Simulation summary

r2SCAN+rVV10//rev-vdW-DF2 run on SiH2I adsorbed on the Si-terminated Mo3Si(110) surface precovered with 8.9 Si atoms/nm², cell cross-section 1.35 nm^2 (remark: the same calculation in rev-vdW-DF2 missed its lab check on clean surfaces) finished: formation energy relative to SiH4(g), HI(g) and H2(g) = -1.76 eV
HISS run on substitutional Ga on an Hf site near the amorphous HfO2/amorphous In3GaZn2O8 interface, 5.8 Å into the amorphous HfO2 from interface 2, at a site bonded to 6 O, Fermi level at the VBM of amorphous In3GaZn2O8, against α-Ga and hcp Hf (remark: one site in one model; a hybrid's energy for a metal is a doubtful reference; not checked against measurements) finished: ΔE_f, charge state +1 = 4.98 eV, ΔE_f, charge state 0 = 7.10 eV, ΔE_f, charge state -1 = 8.61 eV
RPBE//rev-vdW-DF2 run on N(CH3)2 adsorbed on Al-terminated NiAl(100) (remark: the same calculation in rev-vdW-DF2 missed its lab check) finished: formation energy relative to CH4(g), NH3(g) and H2(g) = 1.44 eV
optB88-vdW//rev-vdW-DF2 run on SiHCl2 adsorbed on Ru/Si-terminated CsCl-type RuSi(110) precovered with 3.1 PF3 per nm², cell cross-section 0.97 nm^2 (remark: the same calculation in rev-vdW-DF2 missed its lab check on clean surfaces) finished: formation energy relative to HCl(g), SiH4(g) and H2(g) = -2.92 eV, shift in adsorption energy vs. the clean surface (positive if weaker) = 0.13 eV
RPBE//rev-vdW-DF2 run on Sc(Me-amd)Cp adsorbed on Sc/Si-terminated ScSi(010) (axes c < a < b), Me-amd: N,N'-dimethylacetamidinate (remark: the same calculation in rev-vdW-DF2 missed its lab check) finished: formation energy (reference phases: Sc(s), CH4(g), NH3(g), H2(g)) = 8.68 eV
optB88-vdW//rev-vdW-DF2 run on OH adsorbed on Rh(211) precovered with 1.7 (EtCp) per nm², 1.78 nm² cell (remark: the same calculation in rev-vdW-DF2 missed its lab check on clean surfaces) finished: ΔE_form (ref. H2O(g) and H2(g)) = -0.62 eV
optB88-vdW//rev-vdW-DF2 run on atomic Al adsorbed on Al/Sc-terminated Al3Sc(111) precovered with 15.3 Al per nm², cell cross-section 2.03 nm^2 (remark: the same calculation in rev-vdW-DF2 missed its lab check on clean surfaces; an adsorbed state may be short-lived) finished: formation energy, Al(s) reference = 0.30 eV
optB88-vdW//rev-vdW-DF2 run on Ta(CH3OH)(CH3O)3(NH)* on the N-terminated ε-TaN(10-11) surface (remark: the same calculation in rev-vdW-DF2 missed its lab check) finished: E_form (ref. Ta(s), CH4(g), H2O(g), NH3(g), H2(g)) = -3.41 eV
r2SCAN+rVV10//rev-vdW-DF2 run on CH3C(CH2)CH2 adsorbed on the Hf/N-terminated HfN(100) surface (remark: the same calculation in rev-vdW-DF2 missed its lab check) finished: ΔE_form (ref. CH4(g) and H2(g)) = 2.16 eV
r2SCAN+rVV10//rev-vdW-DF2 run on Br-precovered Mo(321) (7.2 Br per nm²) with adsorbed NH2, cell cross-section 1.11 nm^2 (remark: the same calculation in rev-vdW-DF2 missed its lab check on clean surfaces) finished: ΔE_form (ref. NH3(g) and H2(g)) = -1.31 eV, shift in adsorption energy vs. the clean surface (positive if weaker) = 0.56 eV
optB88-vdW//rev-vdW-DF2 run on NH2 on Al/Cu-terminated θ-CuAl2(101) (remark: the same calculation in rev-vdW-DF2 missed its lab check) finished: ΔE_form (ref. NH3(g) and H2(g)) = -0.99 eV
r2SCAN+rVV10//rev-vdW-DF2 run on SiH2N(CH3)2 adsorbate on the silicon-terminated (111) face of C54-structured TiSi2 already covered by 8.8 additional silicon atoms per square nanometer, cell cross-section 1.36 nm^2 (remark: the same calculation in rev-vdW-DF2 missed its lab check on clean surfaces) finished: formation energy (gas-phase reference states: CH4, NH3, SiH4, H2) = 0.88 eV, shift in adsorption energy vs. the clean surface (positive if weaker) = 0.29 eV
r2SCAN+rVV10//rev-vdW-DF2 run on SiFN(CH3)2–NiSi(010) adsorption system (nickel/silicon surface termination, Miller indices in the b < a < c setting) (remark: the same calculation in rev-vdW-DF2 missed its lab check) finished: formation energy referenced to gas-phase CH4, NH3, SiH4, HF and H2 = -1.67 eV
r2SCAN+rVV10//rev-vdW-DF2 run on atomic O adsorbed on Al-terminated γ-TiAl(110) precovered with 13.9 N per nm², cell cross-section 1.37 nm^2 (remark: the same calculation in rev-vdW-DF2 missed its lab check on clean surfaces; the surface itself rearranges; the layer rearranges into a lower form than its reference; an adsorbed state may be short-lived; the layer has a lower arrangement that the search missed; may include a further rebuilding of the surface; the slab's lower magnetic state isn't used) finished: ΔE_form (ref. H2O(g) and H2(g)) = -3.01 eV, shift in adsorption energy vs. the clean surface (positive if weaker) = -0.93 eV
RPBE//rev-vdW-DF2 run on SiF3 adsorbed on Si-terminated MnP-structured RhSi(011) (b < a < c) precovered with 15.2 Si nm⁻², cell cross-section 1.58 nm^2 (remark: the same calculation in rev-vdW-DF2 missed its lab check on clean surfaces) finished: formation energy relative to HF(g), SiH4(g) and H2(g) = -3.85 eV, shift in adsorption energy vs. the clean surface (positive if weaker) = -0.04 eV
HSE06 hybrid DFT run on an O vacancy near the interface of SiO2 on the polar faces of Al0.25Ga0.75N, 1.0 Å into the amorphous SiO2 from interface 1, the metal face, (0001), of Al0.25Ga0.75N against SiO2, at a site bonded to 1 Al + 1 Si, Fermi level at the VBM of Al0.25Ga0.75N, against O2 molecules (remark: one site in one model; not checked against measurements) finished: ΔE_f, charge state +1 = 3.82 eV, ΔE_f, charge state 0 = 5.67 eV, ΔE_f, charge state -2 = 13.62 eV
rev-vdW-DF2 run on cyclo[C(O)CCCHCHCH] adsorbed on Ir(100) (remark: this method missed its lab check) finished: formation energy relative to H2O(g), CH4(g) and H2(g) = 6.23 eV
rev-vdW-DF2 run on Al(CH3)2 adsorbed on the Al-terminated RuAl(100) surface precovered with 14.9 Al atoms/nm², cell cross-section 1.07 nm^2 (remark: this method missed its lab check on clean surfaces; the layer is metastable) finished: reaction energy of formation from solid aluminum, gaseous CH4 and gaseous H2 = 0.61 eV, shift in adsorption energy vs. the clean surface (positive if weaker) = -0.24 eV
HSE06 (relaxed in HSE06) run on Cl at an interstitial site in amorphous InGaZnO4 formed by cooling at 270 K/ps, site where it sits as a chloride ion in charge state -1, Cl bonded to two In atoms at 2.53 and 2.71 Å, E_F at the CBM, relative to ½Cl2 (remark: a learned potential made the glass; not checked against measurements; one site in one model) finished: ΔE_f (charge -1) = -1.79 eV
HISS run on V_O near an interface of HfO2/SiO2/Si(110), 0.3 Å into the amorphous SiO2 from interface 2, the first interface of SiO2 with HfO2, at a site bonded to 1 Hf + 1 Si, Fermi level at the VBM of Si, against O2 molecules (remark: one site in one model; includes a wider rearrangement of the stack; not checked against measurements) finished: ΔE_f, charge state +1 = 5.06 eV
HISS run on V_Ge near the interface of HfO2/SiO2 on Si0.5Ge0.5(001) strained to Si, 1.7 Å into the Si0.5Ge0.5 from interface 1, the upper (001) face of Si0.5Ge0.5 against SiO2, at a site bonded to 4 Si, Fermi level at the VBM of Si0.5Ge0.5, against Ge (remark: one site in one model; the defect moves or rebonds away from this site; not converged with the cell's size; not checked against measurements) finished: ΔE_f, charge state +1 = 4.05 eV
HSE06 hybrid DFT run on oxygen interstitial (O_i) in amorphous In-Zn oxide with In:Zn = 1:3, at a site where it rests at charge 0 as a peroxide ion, with O bonded to Zn at 2.01 Å, Zn at 2.09 Å, In at 2.21 Å, and O bonded to Zn at 1.97 Å, In at 2.15 Å, Fermi level at the conduction band minimum, against ½O2 (remark: a learned potential made the glass; not checked against measurements, and a related check on crystals missed; one site in one model) finished: ΔE_f (charge 0) = 0.74 eV, ΔE_f (charge -2) = -0.17 eV
RPBE//rev-vdW-DF2 run on C2H5 adsorbed on the (0001) surface of ruthenium precovered with 0.6 p-cymene per nm², 1.59 nm² cell, cymene: p-cymene (remark: the same calculation in rev-vdW-DF2 missed its lab check on clean surfaces) finished: ΔE_form (ref. CH4(g) and H2(g)) = 1.75 eV
optB88-vdW//rev-vdW-DF2 run on CH adsorbed on Al/Co-terminated CoAl(110) precovered with 4.4 CO per nm², 0.91 nm² cell (remark: the same calculation in rev-vdW-DF2 missed its lab check on clean surfaces) finished: ΔE_form (ref. CH4(g) and H2(g)) = 1.16 eV, shift in adsorption energy vs. the clean surface (positive if weaker) = 0.23 eV